the aqueous equilibrium [WO2(H3SiO4)2(H2O)2] ⇌ [WO2(H3SiO4)2(OH)]⁻ + H2O + H⁺, ligand, in any protonation state: silicate
functional: LC-ωPBE-D3(BJ)/SMD//B3LYP-D4 with no outer waters and a literature proton hydration energy
remark: the same calculation in ωB97M-V/SMD missed its lab check; the method's mean absolute error on like measurements is 4.1 log units
negative base-10 logarithm of the acid dissociation constant at 25 °C: 2.8

[Ru(C3H4N2)2(H2O)4]3+ = [Ru(C3H4N2)2(OH)(H2O)3]2+ + H+ (aqueous), ligand, in any protonation state: imidazole
functional: LC-ωPBE-D3(BJ)/SMD//B3LYP-D4 with no outer waters and a literature proton hydration energy
remark: the same calculation in ωB97M-V/SMD missed its lab check; the method's mean absolute error on like measurements is 4.1 log units
negative base-10 logarithm of the acid dissociation constant at 25 °C: -2.9

reaction [Ta(H2PO4)2(OH)3(H2O)](aq) ⇌ [Ta(HPO4)(H2PO4)(OH)3]⁻(aq) + H2O + H⁺(aq), ligand, in any protonation state: phosphate
functional: r2SCAN-D4/SMD//B3LYP-D4 with 12 explicit outer waters
remark: the same calculation in ωB97M-V/SMD missed its lab check; the method's mean absolute error on like measurements is 2.6 log units
negative base-10 logarithm of the acid dissociation constant at 25 °C: -0.5

the aqueous equilibrium [Au(C2H4NO2)(H2O)] ⇌ [Au(C2H4NO2)(OH)]⁻ + H⁺, ligand, in any protonation state: glycinate
functional: LC-ωPBE-D3(BJ)/SMD//B3LYP-D4 with no outer waters and a literature proton hydration energy
remark: the same calculation in ωB97M-V/SMD missed its lab check; the method's mean absolute error on like measurements is 4.1 log units
negative base-10 logarithm of the acid dissociation constant at 25 °C: 7.1

acid dissociation [Ce(C4H4O6)(H2O)6]⁺ ⇌ [Ce(C4H4O6)(OH)(H2O)5] + H⁺ in water, ligand, in any protonation state: L-tartrate
functional: ωB97M-V/SMD//B3LYP-D4 with no outer waters and a literature proton hydration energy
remark: this method missed its lab check; the method's mean absolute error on like measurements is 4.1 log units
negative base-10 logarithm of the acid dissociation constant at 25 °C: 10.2
ΔG°_rxn(25 °C): 58.4 kJ mol⁻¹

deprotonation of [Mn(C2H6O7P2)(H2O)4] to [Mn(C2H5O7P2)(H2O)4]⁻ and H⁺ in aqueous solution, ligand, in any protonation state: 1-hydroxyethane-1,1-diphosphonate
functional: r2SCAN-D4/SMD//B3LYP-D4 with 12 explicit outer waters
remark: the same calculation in ωB97M-V/SMD missed its lab check; the method's mean absolute error on like measurements is 2.6 log units
negative base-10 logarithm of the acid dissociation constant at 25 °C: 4.5

deprotonation of [Hf(H3SiO4)2(OH)2(H2O)2] to [Hf(H3SiO4)2(OH)3(H2O)]⁻ and H⁺ in aqueous solution, ligand, in any protonation state: silicate
functional: ωB97M-V/SMD//B3LYP-D4 with 12 explicit outer waters
remark: this method missed its lab check; the method's mean absolute error on like measurements is 1.6 log units
negative base-10 logarithm of the acid dissociation constant at 25 °C: 5.1
ΔG°_rxn(25 °C): 29.3 kJ mol⁻¹

the aqueous equilibrium [Ba(C6H4O2)(H2O)6] + H2O ⇌ [Ba(C6H4O2)(OH)(H2O)6]⁻ + H⁺, ligand, in any protonation state: catecholate
functional: PBE0-D3(BJ)/SMD//B3LYP-D4 with no outer waters and a literature proton hydration energy
remark: the same calculation in ωB97M-V/SMD missed its lab check; the method's mean absolute error on like measurements is 4.1 log units
negative base-10 logarithm of the acid dissociation constant at 25 °C: 18.3

proton dissociation step [Hf(C6H6O7)(H2O)5]^2+ <=> [Hf(C6H5O7)(H2O)5]^+ + H^+ in water, ligand, in any protonation state: citrate
functional: r2SCAN-D4/SMD//B3LYP-D4 with 12 explicit outer waters
remark: the same calculation in ωB97M-V/SMD missed its lab check; the method's mean absolute error on like measurements is 2.6 log units
negative base-10 logarithm of the acid dissociation constant at 25 °C: -0.6

proton dissociation step [Ru(C2H8N2)(H2O)4]^2+ <=> [Ru(C2H8N2)(OH)(H2O)3]^+ + H^+ in water, ligand, in any protonation state: ethylenediamine
functional: ωB97M-V/SMD//B3LYP-D4 with 12 explicit outer waters plus a DLPNO-CCSD(T) correction found without them
remark: the same calculation in ωB97M-V/SMD missed its lab check; the method's mean absolute error on like measurements is 1.9 log units
negative base-10 logarithm of the acid dissociation constant at 25 °C: 9.2

acid dissociation [Au(C2H9N2)(OH)]⁺ ⇌ [Au(C2H8N2)(OH)] + H⁺ in water, ligand, in any protonation state: ethylenediamine
functional: PBE0-D3(BJ)/SMD//B3LYP-D4 with no outer waters and a literature proton hydration energy
remark: the same calculation in ωB97M-V/SMD missed its lab check; the method's mean absolute error on like measurements is 4.1 log units
negative base-10 logarithm of the acid dissociation constant at 25 °C: 8.9

[Bi(C2H8N2)(H2O)5]3+ = [Bi(C2H8N2)(OH)(H2O)4]2+ + H+ (aqueous), ligand, in any protonation state: ethylenediamine
functional: DLPNO-CCSD(T)/CBS//B3LYP-D4 plus ωB97M-V/SMD solvation with no outer waters and a literature proton hydration energy
remark: the same calculation in ωB97M-V/SMD missed its lab check; the method's mean absolute error on like measurements is 4.4 log units
negative base-10 logarithm of the acid dissociation constant at 25 °C: -1.5